Mg3Y3AuCu2 (space group P31m) / DFT (r2SCAN) / lattice constant a: 7.471 Å / lattice constant c: 4.064 Å
chalcopyrite copper aluminium disulphide / DFT (r2SCAN) / lattice constant a: 5.293 Å / lattice constant c: 10.46 Å [measured: a = 5.32, c = 10.43 Å (chalcopyrite, 298 K)]
orthorhombic Fe5Al3 (space group Cmmm) / DFT (PBEsol) / lattice constant a: 5.621 Å / lattice constant b: 7.970 Å / lattice constant c: 3.976 Å / density: 6.716 g/cm³ / mean distance to the nearest neighbour: 2.418 Å / mean distance from Fe to its 8 nearest neighbours: 2.433 Å
wurtzite-stannite Cu2CdGeS4 (space group Pmn21), Ga substituting for Ge, 1 in 4 / DFT (r2SCAN) / lattice constant a: 7.669 Å / lattice constant b: 6.555 Å / lattice constant c: 6.305 Å / mean distance from the doped site to its 4 nearest neighbours: 2.279 Å / change in volume per atom: 0.106 %
geikielite (magnesium titanium trioxide), Ru_Mg, 1 in 8 / DFT (r2SCAN) / lattice constant a: 5.063 Å / lattice constant c: 13.85 Å / mean distance from the doped site to its 6 nearest neighbours: 2.093 Å / change in volume per atom: 0.153 %
rhombohedral Mg2VIn3S8 (space group R-3m) / DFT (r2SCAN) / lattice constant a: 7.563 Å / lattice constant c: 18.39 Å
trigonal Cd5ZnSe3Te3 (space group P3m1), Sb_Te (site 2 of 3), 1 in 9 / DFT (r2SCAN) / lattice constant a: 4.410 Å / lattice constant c: 21.97 Å / mean distance from the doped site to its 4 nearest neighbours: 2.656 Å / change in volume per atom: -0.181 %
CsThS2F (space group P21/m) / hybrid DFT (HSE06) / lattice constant a: 8.457 Å / lattice constant b: 4.204 Å / lattice constant c: 9.467 Å / density: 4.643 g/cm³ / mean distance to the nearest neighbour: 2.588 Å / β of the conventional cell: 107.8 °